Calculated properties

compound & space group & method & result \\
\hline
CaZrAs & I4/mmm & r2SCAN & R at λ = 450 nm 31 %; R at λ = 550 nm 38 %; R at λ = 633 nm 37 %; R at λ = 650 nm 39 % \\
Ni$_{3}$PtSe$_{8}$ & R$\bar{3}$m & r2SCAN+rVV10 & second-order elastic constant C$_{11}$ 145 GPa; second-order elastic constant C$_{12}$ 57.1 GPa; second-order elastic constant C$_{13}$ 16.1 GPa; second-order elastic constant C$_{33}$ 44.2 GPa; second-order elastic constant C$_{44}$ 2.8 GPa; second-order elastic constant C$_{14}$ -2.1 GPa \\